Formula & Symmetry & Case & Theory & Result \\
\hline
VCo3Si5 & No. 119 & Ni_{Co} (next to 8 Si), substituted fraction x = 1/12 & HSE06 & substitutional energy -0.71 eV \\
V7Al & Cmmm & - & r²SCAN+rVV10 & DOS within ~0.4 eV of E_F 1.164 states/eV per atom \\